[DFT-HSE06] tetragonal SnCu2Au in I-4m2: D(E) averaged from about 0.2 eV below to about 0.2 eV above E_F = 0.209 states/eV per atom
[DFT (LDA)] orthorhombic Au2Nb5Ta3 in Amm2: computed VBM–CBM gap = 0.00 eV
[r2SCAN+rVV10] trigonal Ga2CaSi2 in P-3m1: cell volume per atom = 20.7 A^3/atom
[HISS+SOC] orthorhombic In3CuLa4 in Pmm2, -1% uniaxial strain along [010]: cell volume per atom = 31.3 A^3/atom
[DFT-r2SCAN] tetragonal ZrTi4N4 in I4/m: D(E) averaged from about 0.2 eV below to about 0.2 eV above E_F = 0.476 states/eV per atom, VRH shear modulus G = 140.0 GPa, Hill-averaged Young's modulus = 352.1 GPa, single-crystal elastic constant C11 = 446.5 GPa, single-crystal elastic constant C12 = 123.8 GPa, single-crystal elastic constant C13 = 146.8 GPa
[DFT-PBEsol] β-tin(IV) nitride (remark: without LO-TO splitting): top zone-centre optical mode = 758 1/cm
[DFT-PBEsol] trigonal VTi4ZrN6 in P3m1: single-crystal elastic constant C33 = 507.8 GPa, single-crystal elastic constant C44 = 223.1 GPa, Poisson's ratio (Voigt–Reuss–Hill average) = 0.240, longitudinal wave velocity of the polycrystalline aggregate = 9.508 km/s, polycrystalline transverse sound velocity = 5.558 km/s, Debye temperature derived from elastic moduli = 864.9 K
[DFT-HSE06] rhombohedral BSiPN4 in R3: computed VBM–CBM gap = 5.66 eV